Calculated properties

compound; case; method; remark; surface excess stress parallel to the cell edge of length 5.08 Å (positive values indicate tension) [N/m]; surface stress ⊥ 5.08 Å cell edge (+ tensile, − compressive) [N/m]; magnitude of the surface shear stress along the 5.08 Å cell edge [N/m]
free-standing (110) slab of polar orthorhombic (Pca21) ZrO2 with 5 cation layers; polar along c, both faces bare; r2SCAN+rVV10; not checked against measurements; -1.65; 3.34; 0.69